Computed values

When CmPN3 (P21) is calculated with DFT (r2SCAN), the average Bader charge of Cm is 2.09 e, the mean atoms-in-molecules (AIM) charge on P is 3.56 e and the mean atoms-in-molecules (AIM) charge on N is -1.88 e.
We ran DFT (r2SCAN) on NiRh2Zn (P4/mmm) and found that its average volume per atom is 13 A^3/atom.
We ran DFT (r2SCAN) on IrZn8 (I4/mmm) and found that its calculated energy gap is 0.0 eV.
When copper thiochromite (CuCr2S4) (Fd-3m) is calculated with DFT (r2SCAN), the volume-specific absorption cross-section σ_abs/V of a small sphere in H₂O (400–700 nm) is 10 μm²/μm³ and the volume-specific absorption cross-section σ_abs/V of a small sphere in H₂O (700–1350 nm) is 7.2 μm²/μm³.
When Rb2Sr2NpO6 (C2/m) is calculated with DFT (r2SCAN), the energy separation to the next valence band of the same spin is 0.95 eV and the energy offset to the valence-band maximum of the other spin channel is 0.86 eV.
We ran DFT (r2SCAN) on Ba3GaN3 (P63/m) and found that its G is 22.2 GPa, its Young's modulus E is 57.2 GPa, its Poisson's ratio ν is 0.29, its calculated density is 5.43 g/cm³, its bulk modulus under hydrostatic loading is 43.0 GPa and its A^U is 0.18.
We ran DFT (r2SCAN) on Ti2TaGe6 (C222) and found that its average volume per atom is 16 A^3/atom.
When Cs2Y2PaSe6 (C2/m) is calculated with r²SCAN+rVV10 shifted to the HSE06 gap, the n_∞ is 2.15, the high-frequency dielectric constant ε_∞ is 4.64, the real refractive index (589 nm) is 2.34, the long-wavelength birefringence is 0.130, the birefringence at 589 nm is 0.279 and the direct absorption onset at α = 1 μm⁻¹ is 2.15 eV.
We ran DFT (r2SCAN) on Zn5Ga4Al2 (C2/m) and found that its 3d-projected electron count per Zn site in the occupied bands is 10, its centroid of the occupied Zn 3d PDOS (E_F = 0) is -7.93 eV, its 4s-projected electron count per Ga site in the occupied bands is 1.3, its centroid of the occupied Ga 4s PDOS (E_F = 0) is -5.94 eV, its 4p-projected electron count per Ga site in the occupied bands is 2.3 and its centroid of the occupied Ga 4p PDOS (E_F = 0) is -3.84 eV.
We ran r²SCAN+U on Rb2PuBr6 (Fm-3m) and found that its average volume per atom is 37 A^3/atom.
We ran DFT (r2SCAN) on Na2TiV2S6 (C2/m) and found that its N_3d(E_F) of Ti in states/(eV·Ti atom) is 0.033, its N_3d(E_F) of V in states/(eV·V atom) is 0.60 and its N_3p(E_F) of S in states/(eV·S atom) is 0.085.
When CuGaCr4Se8 (F-43m) is calculated with DFT (r2SCAN), the K/G is 2.06, the longitudinal speed of sound is 4.82 km s⁻¹, the transverse acoustic velocity is 2.61 km s⁻¹, the average acoustic velocity is 2.92 km s⁻¹, the T_D is 316 K and the amorphous limit of the lattice thermal conductivity is 0.74 W m⁻¹ K⁻¹.